{"formula": "Sr3Ta2TiO9", "sg": "P-3m1", "case": "neutral Sr vacancy (site 1 of 2), 45-atom cell", "xc": "MS-PBEl", "density of states within about 0.4 eV of the Fermi energy [states/eV per atom]": 0.202}
{"formula": "Y₆Te₃Se₂", "sg": "C2/m, no. 12", "xc": "LDA", "density of states within about 0.4 eV of the Fermi energy [states/eV per atom]": 0.636}
{"formula": "Sc₂Pt₁₀SiGe", "sg": "I4/mmm, no. 139", "xc": "r2SCAN", "density of states within about 0.4 eV of the Fermi energy [states/eV per atom]": 0.346, "alloy formation enthalpy from the P4/mmm parent compounds ScPt₅Si and ScPt₅Ge [meV/atom]": 3.903}
{"formula": "WCr2", "sg": "Fd-3m", "xc": "HSE06", "density of states within about 0.4 eV of the Fermi energy [states/eV per atom]": 0.795}
{"formula": "Hf₃VO₈", "sg": "C2/m, no. 12", "case": "O-site S (S_O) (site 3 of 3), 1/32 substitution", "xc": "PBEsol", "density of states within about 0.4 eV of the Fermi energy [states/eV per atom]": 0.273, "DOS spin polarization near EF [%]": 97.16, "total magnetic moment per cell [μB]": 4, "maximum local spin moment [μB]": 0.940}
{"formula": "D019 Ti3Sn", "sg": "P63/mmc", "xc": "r2SCAN", "density of states within about 0.4 eV of the Fermi energy [states/eV per atom]": 1.103}
{"formula": "Ta₃Co₆AsP₅", "sg": "P31c, no. 159", "case": "distant pair", "xc": "PBEsol", "density of states within about 0.4 eV of the Fermi energy [states/eV per atom]": 0.592, "energy of the pair relative to the two isolated defects [eV]": -0.034}
{"formula": "Sc₄Ta₂B₃C", "sg": "P1, no. 1", "xc": "r2SCAN", "density of states within about 0.4 eV of the Fermi energy [states/eV per atom]": 0.587, "polycrystalline shear modulus in the Voigt-Reuss-Hill approximation [GPa]": 70.14, "E_Hill [GPa]": 174.4, "alloy formation enthalpy from the C2/c parent compounds Sc₂TaC₂ and Sc₂TaB₂ [meV/atom]": -2.459, "Poisson's ratio νH in the Hill approximation": 0.243, "longitudinal wave speed cL in a polycrystal [km/s]": 5.806}
{"formula": "RuRh₂Ga₃", "sg": "P4/mmm, no. 123", "xc": "HSE06", "density of states within about 0.4 eV of the Fermi energy [states/eV per atom]": 0.193}
{"formula": "MoSi₂ (molybdenum disilicide)", "sg": "Pnma, no. 62", "xc": "PBEsol", "density of states within about 0.4 eV of the Fermi energy [states/eV per atom]": 0.111}
{"formula": "Mg₃RhAg", "sg": "Cmcm, no. 63", "xc": "SCAN+rVV10", "density of states within about 0.4 eV of the Fermi energy [states/eV per atom]": 0.374}
{"formula": "Sc₄Rh₇Ge₆", "sg": "Im-3m, no. 229", "case": "Sc-site Hf (HfSc), 1/8 substitution", "xc": "r2SCAN", "density of states within about 0.4 eV of the Fermi energy [states/eV per atom]": 0.399}
{"formula": "Mo5Ge3C", "sg": "P63/mcm", "case": "N substituting for C, 1 in 4", "xc": "LDA", "density of states within about 0.4 eV of the Fermi energy [states/eV per atom]": 0.724}
{"formula": "Hf₅Si₃", "sg": "P6₃/mcm, no. 193", "case": "Si-site Ni (NiSi), 1/12 substitution", "xc": "PBEsol", "density of states within about 0.4 eV of the Fermi energy [states/eV per atom]": 0.566}
{"formula": "Ca₂Mg₂₅Sc₁₈Ru₉", "sg": "Cmmm, no. 65", "case": "mid pair", "xc": "PBEsol", "density of states within about 0.4 eV of the Fermi energy [states/eV per atom]": 0.485}
{"formula": "Ba₂Au₇Sn", "sg": "P-4m2, no. 115", "xc": "BEEF-vdW", "density of states within about 0.4 eV of the Fermi energy [states/eV per atom]": 0.362}
{"formula": "MgAu₃Cu", "sg": "C2/c, no. 15", "case": "Mg-site Pb (PbMg), 1/6 substitution", "xc": "r2SCAN", "density of states within about 0.4 eV of the Fermi energy [states/eV per atom]": 0.271}
{"formula": "PdAg5", "sg": "Cmmm", "xc": "optB88-vdW", "density of states within about 0.4 eV of the Fermi energy [states/eV per atom]": 0.274}
{"formula": "SrRhPdP2", "sg": "I-4m2", "case": "Li substituting for Pd, 1 in 5", "xc": "r2SCAN+SOC", "density of states within about 0.4 eV of the Fermi energy [states/eV per atom]": 0.532}
{"formula": "Hf3ZrIr4Ni4", "sg": "Cm", "xc": "r2SCAN+rVV10", "density of states within about 0.4 eV of the Fermi energy [states/eV per atom]": 0.679, "alloy formation enthalpy from the Cmcm parent compounds HfIrNi and ZrIrNi [meV/atom]": 0.505}
{"formula": "Nb4Se3S3", "sg": "Pm", "xc": "HISS+SOC", "density of states within about 0.4 eV of the Fermi energy [states/eV per atom]": 0.294}
{"formula": "CrB-type niobium monoboride", "sg": "Cmcm, no. 63", "case": "B-site P (PB), 1/14 substitution", "xc": "HSE06", "density of states within about 0.4 eV of the Fermi energy [states/eV per atom]": 0.233}
{"formula": "Mg₃RhPt₂", "sg": "P-3m1, no. 164", "xc": "BLYP", "density of states within about 0.4 eV of the Fermi energy [states/eV per atom]": 0.235}
{"formula": "Sc4Zn3Al", "sg": "R-3m", "case": "neutral Sc-on-Zn antisite (site 1 of 2), 32-atom cell", "xc": "r2SCAN", "density of states within about 0.4 eV of the Fermi energy [states/eV per atom]": 0.822}
{"formula": "NbAu₂", "sg": "P6/mmm, no. 191", "case": "Au-site Re (ReAu), dopant: Re, 16.7%", "xc": "rev-vdW-DF2", "density of states within about 0.4 eV of the Fermi energy [states/eV per atom]": 0.828}
{"formula": "Ru₅Ir₃AgCu", "sg": "P3m1, no. 156", "xc": "AM05", "density of states within about 0.4 eV of the Fermi energy [states/eV per atom]": 1.019, "DOS spin polarization near EF [%]": 0.21, "maximum local spin moment [μB]": 0.416}
{"formula": "Ta₂WAlC₂", "sg": "P3m1, no. 156", "case": "Ta-site Zr (ZrTa) (site 3 of 4), 1/16 substitution", "xc": "r2SCAN", "remark": "doubtful: the cells may differ in a second way, such as a distortion that only some of them made, so their differences needn't come from the stated change", "density of states within about 0.4 eV of the Fermi energy [states/eV per atom]": 0.323}
{"formula": "V₂CrMn", "sg": "P4/mmm, no. 123", "xc": "HSE06", "density of states within about 0.4 eV of the Fermi energy [states/eV per atom]": 0.482}
{"formula": "Ni₂As", "sg": "Fm-3m, no. 225", "case": "Ni-site Fe (FeNi), 1/16 substitution", "xc": "LDA", "density of states within about 0.4 eV of the Fermi energy [states/eV per atom]": 0.786, "maximum local spin moment [μB]": 0.840}
{"formula": "AgAuCu₄I₄Br₄", "sg": "Imm2, no. 44", "xc": "GFN1-xTB (tight binding)", "density of states within about 0.4 eV of the Fermi energy [states/eV per atom]": 2.020, "polycrystalline shear modulus in the Voigt-Reuss-Hill approximation [GPa]": 7.84, "E_Hill [GPa]": 21.13, "highest zone-center phonon frequency of the computed cell [cm⁻¹]": 192.5, "alloy formation enthalpy from the Cmm2 parent compounds AgCu₂I₂Br₂ and AuCu₂I₂Br₂ [meV/atom]": -1.320, "Poisson's ratio νH in the Hill approximation": 0.348}
{"formula": "Ni7Sn", "sg": "Fm-3m", "case": "Mn substituting for Ni (next to 12 Ni), 1 in 28", "xc": "LDA", "density of states within about 0.4 eV of the Fermi energy [states/eV per atom]": 1.460, "DOS spin polarization near EF [%]": -14.51, "maximum local spin moment [μB]": 2.813}
{"formula": "IrAg₂NiAl₄", "sg": "Fmm2, no. 42", "xc": "PBEsol", "density of states within about 0.4 eV of the Fermi energy [states/eV per atom]": 0.280}